At the HSE06 level, a vacant La site adjacent to a Ge-on-La substitution in hexagonal lanthanum oxide (charge -1, spin 1/2, about C1 symmetry, nucleus: La with 7 O at 2.35 to 2.69 Å, 2.69 Å from the atom with the most spin) (remark: this charge is never the stable one; the isotropic part lacks core polarization) shows a principal ¹³⁹La hyperfine coupling of smallest magnitude of -11.0 MHz, an intermediate-magnitude principal value of the ¹³⁹La hyperfine tensor of -11.8 MHz and a largest-magnitude principal value of the HFC tensor A(¹³⁹La) of -15.7 MHz.